DFT results

Crystal & Symmetry & Theory & Result \\
\hline
RhGa$_2$Sn & Cmcm, orthorhombic & DFT (r2SCAN) & incompressibility 113 GPa \\
FeCo$_2$ & I4/mmm, tetragonal & DFT (r2SCAN) & calculated bandgap energy 0.0 eV \\